Simulation summary

* amorphous Si3N4 with 4.3 NH2 and 4.3 NH per nm², reaction phenol → OPh* + H* (by O-H scission, opening one of the surface's Si-N bonds), 1.16 nm² cell, gas at 10 Pa: transition-state theory on r²SCAN+rVV10 (remark: this method missed its lab check on sticking probabilities; its edge-sharing tetrahedra may be unusually reactive; one patch of a glass that a learned potential made; the slab has a lower form) Arrhenius activation energy referenced to the adsorbed state at 250 °C 1.20 eV, base-10 logarithm of the Arrhenius A factor for reaction from the adsorbed precursor state in s⁻¹ at 250 °C 12.7, common logarithm of the forward reaction rate coefficient (per second, from the adsorbed state) at 250 °C 1.1, decadic logarithm of the reverse reaction rate constant, k in s⁻¹, at 250 °C -2.2, log10 of the gross forward rate per site in s⁻¹ at 250 °C, not corrected for the reverse reaction -2.5
* amorphous SiO2 surface with an OH density of 4.1 nm⁻², reaction O-H* + Ru(tmm)(CO)3 → O-Ru(CO)3(tmm·H)* (Ru(tmm)(CO)3 = tricarbonyl(trimethylenemethane)ruthenium) at a full inhibitor layer of 1,2,4-triazole (bound by triazole + OH* → C2H2N3* + H2O; 3.4 per nm²), less one molecule per cell,, 1.45 nm² cell, gas at 10 Pa: transition-state theory on r²SCAN+rVV10 (remark: not checked against measurements; one patch of a glass that a learned potential made; the slab has a lower form; with estimated vibrations) Arrhenius activation energy referenced to the adsorbed state at 250 °C 1.45 eV, base-10 logarithm of the Arrhenius A factor for reaction from the adsorbed precursor state in s⁻¹ at 250 °C 12.8, common logarithm of the forward reaction rate coefficient (per second, from the adsorbed state) at 250 °C -1.2, decadic logarithm of the reverse reaction rate constant, k in s⁻¹, at 250 °C 2.4, log10 of the gross forward rate per site in s⁻¹ at 250 °C, not corrected for the reverse reaction -9.3